Calculated properties

Si dangling bond (backed by three O) with B in place of the Si near the interface of nitrided SiO2 on Si(001), at a depth of 5.9 Å in amorphous SiO2 from interface 1
functional: r2SCAN
remark: one site in one model; shallow levels aren't counted
stable charge across the gap of Si: 0.00 e